Calculated properties

crystal & space group & system & functional & remark & result \\
\hline
non-crystalline InGaZnO$_{4}$ formed by cooling at 3 kelvin per picosecond & - & O atom (bonded to 2 Ga and 1 Zn; 3.74 Å from the defect) at an O vacancy holding two H (charge 0; as two H on metals; the missing O was bonded to 1 In, 1 Ga and 1 Zn; nearest metals Zn at 2.1 Å, In at 2.1 Å, Zn at 2.7 Å, Ga at 3.0 Å and Ga at 3.1 Å) & r²SCAN & such values missed their lab check; a learned potential made the glass & ¹⁷O quadrupole coupling constant (C_Q) 4.52 MHz; EFG asymmetry parameter η 0.42 \\
α-Al$_{2}$O$_{3}$ & - & P$_{O}$, μ$_{tot}$(q = +7) = 0 μB, μ$_{tot}$(q = +6) = 1 μB & HSE06 & it has rearranged away from the named sites; one charge is never the lowest (negative U); the same atoms are lower as another defect; an unsure charge correction & ε(7+/6+) − E$_{v}$ 3.39 eV; E$_{c}$ − ε(7+/6+) 4.73 eV \\
3C-SiC & F$\bar{4}$3m, #216 & Rh$_{Si}$, defect charge +1, conc. 1E20 cm-3, temp. 300 K, relaxation-time approx., w/o free-carrier scattering & PBEsol (partly with r²SCAN force constants) + T-matrix and Boltzmann transport & the same calculation in r2SCAN missed its lab check on dopants that give free carriers; the defect's scattering is probably a little low; may not be converged in the phonon mesh; from a small supercell, whose images affect the defect strongly & frequency below which phonons contribute 50% of κ$_{L}$ 2.8 THz; MFP below which phonons contribute 50% of the lattice thermal conductivity 520 nm \\
alpha-cristobalite SiO$_{2}$ (101) surface carrying 4.9 × 10¹⁴ single silanols/cm² & - & band of the umbrella of SiH3 bonded to O (one mode per cell) at the reacting site after the step O-H* + SiH3(NiPr2) → O-SiH3* + HNiPr2, 1.6 nm² supercell & rev-vdW-DF2 & not checked against measurements; the product may have lower forms & out-of-plane IR intensity per cell 250 km/mol \\
rearranged form of bare β-Si3N4(0001) & - & recoil ejection of N from the surface, kick 50° from the outward normal at a random open azimuth to the N atom, which has 2 N-Si bonds to the surface and is outermost, 1.50 nm² cell at 0 K, one trajectory after a recoil of 10.76 eV & r²SCAN molecular dynamics & - & normal translational energy E$_{n}$ of N at time 6.85 fs 3.70 eV; normal translational energy E$_{n}$ of N at time 15.08 fs 1.53 eV; normal translational energy E$_{n}$ of N at time 28.74 fs 0.59 eV; normal translational energy E$_{n}$ of N at time 53.35 fs 0.22 eV \\
adsorbed MoN(PF$_{3}$) on β-phase Mo$_{2}$N(001) with a mixed Mo–N termination & - & - & rev-vdW-DF2 & this method missed its lab check & formation energy (reference states: Mo(s), HF(g), PH$_{3}$(g), NH$_{3}$(g), H$_{2}$(g)) -1.58 eV \\
a free-standing (-101) film of 8 cation layers cut from monoclinic (P21/c) HfO2 & - & in-plane lattice relaxed, with areas as cut, bare & r²SCAN+rVV10 & not checked against measurements & lower principal in-plane strain from the bulk's lattice (positive if tensile) -2.37 %; higher principal in-plane strain from the bulk's lattice (positive if tensile) 1.39 %; energy gained by relaxing the in-plane lattice 22.1 meV per cation \\
tetragonal WSi$_{2}$(112) slab with Si termination and a (CH$_{3}$)$_{3}$CN adsorbate layer & - & 1.24 nm² surface supercell & rev-vdW-DF2 & not checked against measurements & average formation energy per adsorbate at a coverage of 0.8 nm⁻², relative to gas-phase CH$_{4}$, NH$_{3}$ and H$_{2}$ 1.74 eV; average formation energy per adsorbate at a coverage of 1.6 nm⁻², relative to gas-phase CH$_{4}$, NH$_{3}$ and H$_{2}$ 1.77 eV; average formation energy per adsorbate at a coverage of 2.4 nm⁻², relative to gas-phase CH$_{4}$, NH$_{3}$ and H$_{2}$ 1.97 eV; average formation energy per adsorbate at a coverage of 3.2 nm⁻², relative to gas-phase CH$_{4}$, NH$_{3}$ and H$_{2}$ 2.07 eV; average formation energy per adsorbate at a coverage of 4.0 nm⁻², relative to gas-phase CH$_{4}$, NH$_{3}$ and H$_{2}$ 2.48 eV \\